DFT results

Task: estimate the optB88-vdW//r2SCAN+rVV10 result for the reaction O-H* + SiMe3(NHSiMe3) → O-SiMe3* + SiMe3(NH2) (SiMe3(NHSiMe3) = hexamethyldisilazane) on amorphous SiO2 with a methylated surface, used as a model of SiOCH, having 2.8 Si-CH3 and 1.4 OH per square nanometer (1.45 nm² surface unit cell) (remark: r2SCAN+rVV10 missed its lab check on barriers; one patch of a glass that a learned potential made; the slab may have a lower form).
Answer: activation barrier (from the adsorbed state) 0.74 eV and transition-state energy (relative to the separated reactants) -0.51 eV

Task: estimate the PBEsol on r2SCAN+rVV10 geometries result for a shorted capacitor of polar (Pca21) Hf0.5Zr0.5O2 (001) between Mo(110) electrodes (8 cation planes thick, ordered alloy, bcc Mo strained to fit the film, abrupt single-domain model, polarization counted from cubic fluorite, with 1/2 H added for each outermost cation at its top interface, polarized away from the top interface) (remark: not checked against measurements).
Answer: shift of the top interface's electron barrier from the stoichiometric interface's -0.05 eV

Q: What does CCSD(T)//ωB97X-D3(BJ) give for the gas-phase ion-pair formation e⁻ + PhOMe → C7H7O⁺ (SMILES [CH2]Oc1ccccc1) + H⁻ + e⁻ (parent molecule: anisole) (remark: not checked against measurements)?
A: The thermochemical threshold energy at 0 K is 10.30 eV.

Q: What does r2SCAN give for an unsupported (0001) film with a thickness of 0.43 nm, made of elemental ruthenium (P63/mmc) (at 300 K, for charge transport in the [1-100] direction in a slab of 2 atomic planes) (remark: not checked against measurements)?
A: The ballistic conductance per width is 8.69 G₀/nm, the ballistic conductance per cross-sectional area is 1.58 ×10¹⁵ S/m², the ratio to the bulk's ballistic conductance per area is 1.12 and the ratio to the bulk's conductivity (at the same constant relaxation time) is 0.796.